1. Al6As5Sb (C222): mBJ (remark: doubtful) electron band mass 0.29 m_0
2. AlAsSiSe (No. 156), uniaxial [11-20] strain of -1%: optB88-vdW mean atomic volume 24.4 A^3/atom
3. MgSc₂SnN₄ (No. 121): r²SCAN+D3(BJ) (remark: without LO-TO splitting) highest phonon wavenumber at q = 0 (without LO–TO splitting) 649 cm^-1
4. Li₂Tl₂STe₃ (No. 5): r2SCAN theoretical minimum direct energy gap 0.926 eV
5. Cd₃Hg₂SeTe₄ (No. 119): PBEsol formation energy from the elements -0.29 eV atom⁻¹
6. PtPd (Pmmn): PBEsol D(E) averaged from about 0.2 eV below to about 0.2 eV above EF 1.931 states/eV per atom, Fermi velocity averaged over the Fermi surface 2.739 10⁵ m/s, ħω_p (directional average) 6.991 eV, ρ0λ averaged over transport directions 4.521 10⁻¹⁶ Ω m²
7. RbPBr₆ (No. 12): PBEsol VRH shear modulus G 3.68 GPa, E_VRH 9.70 GPa, ν_VRH 0.317, vL (polycrystal) 1.930 km/s, transverse sound velocity vt of the polycrystalline aggregate 0.999 km/s
8. perovskite KZnF₃, (001) plane strained biaxially by +1.5%: evGW0@PBEsol theoretical minimum direct energy gap 9.710 eV
9. HfZr₃F₈ (No. 160): HSE06+D3 ρ 6.023 g/cm³, mean NN distance 2.205 Å, a-axis length 6.114 Å, lattice parameter c 15.43 Å, avg. NN distance at the F site (3 neighbors) 2.234 Å
10. Nb2OsNiSn2 (I-42d): PBEsol (remark: doubtful: the gap is so narrow that the bands may be inverted) electron band mass 0.74 m_0
11. TiCr₅ (No. 12), under biaxial strain of -2.4% in the (010) plane, other dimensions fixed: LDA theoretical Eg 0.00 eV
12. Zr₃Rh₂In₃ (No. 189): TM mean atomic volume 19.7 A^3/atom
13. Sn₆S₅Se (No. 12), constrained to the Pb₆S₅Se lattice: mTASK theoretical Eg 0.49 eV
14. Rb₂ZrCl₆ (No. 148), (11-20) plane strained biaxially by +3.6%: vdW-DF-cx (remark: doubtful) energy relative to the unstrained structure 7.822 meV per atom, mean in-plane normal stress in the tension-positive convention 1.173 GPa
15. Cs₂PbZn₂Se₃S (No. 8): r2SCAN frequency of the lowest Γ-point optical mode (negative values denote imaginary frequencies) 38.86 cm^-1
16. Co₂ZrGe₂ (No. 139), (110) plane strained biaxially by -1.6%: PBEsol frequency of the lowest Γ-point optical mode (negative values denote imaginary frequencies) 148.0 cm^-1